DFT results

[transition-state theory on optB88-vdW//r²SCAN+rVV10] a-SiO₂ with a surface OH coverage of 4.1 per nm², reaction O-H* + MoO2Cl2 → O-MoO2Cl* + HCl at a full inhibitor layer of bis(dimethylamino)dimethylsilane (bound by SiMe2(NMe2)2 + H* → SiC4H12N* + C2H7N; 2.1 per nm²), less one molecule per cell,, at a gas pressure of 10 Pa, in a 1.45 nm² simulation cell (remark: not checked against measurements; a higher saddle may lie on the way; an unconfirmed saddle; one patch of a glass that a learned potential made; the reference layer relaxed to a lower form; the slab has a lower form; with estimated vibrations): lg(r_net / s⁻¹) per site, competing pathways excluded, T = 250 °C = -1.4, lg(r_net / s⁻¹) per site, competing pathways excluded, T = 400 °C = -1.3, lg(r_net / s⁻¹) per site, competing pathways excluded, T = 550 °C = -1.2
[transition-state theory on rev-vdW-DF2//r²SCAN+rVV10] a-Al₂O₃ with a surface OH coverage of 7.2 per nm², reaction SiCl4 → SiCl3* + Cl*, at a gas pressure of 10 Pa, in a 1.11 nm² simulation cell (remark: this method missed its lab check on sticking probabilities; a higher saddle may lie on the way; a product has no bond to the surface, and might desorb; includes a surface proton's move; one patch of a glass that a learned potential made; other bonds change too; the product can fall back, so it assumes a further step that takes 1 s; the slab has a lower form; with estimated vibrations): lg(r_net / s⁻¹) per site, competing pathways excluded, T = 150 °C = -3.5, lg(r_net / s⁻¹) per site, competing pathways excluded, T = 250 °C = -5.4, lg(r_net / s⁻¹) per site, competing pathways excluded, T = 350 °C = -6.7, lg(r_net / s⁻¹) per site, competing pathways excluded, T = 450 °C = -7.6